DFT results

## trigonal LiHf₂₀Ag₃Sn₁₂ (P3̄1m)
r²SCAN results
volumetric mass density: 11.78 g/cc
E_hull (compound itself excluded from the hull): 46 meV atom⁻¹
cohesive energy: 5.28 eV per atom
Fermi-level density of states: 0.61 per eV per atom